{"formula": "hydroxylated monoclinic HfO2(-111) surface (2.3 terminal OH/nm², 2.3 bridging OH/nm²)", "case": "surface O atom (bonded to 3 Hf, and to Zr of the adsorbate; 1.3 Å below the adsorbate-free surface's top heavy atom) beside reacted ZrCl4 (split into Cl3Zr (on Hf and O) and Cl (on Hf)), coverage 0.76 per nm²", "xc": "PBEsol ΔSCF on r2SCAN+rVV10 geometries", "remark": "its lab check passed, but had no case like this; other products may be lower", "core-level O 1s binding energy (from the vacuum level of the adsorbate-free surface, calibrated to one measured line) [eV]": 535.74, "core-level O 1s binding-energy shift (relative to the substrate's own line) [eV]": 0.39}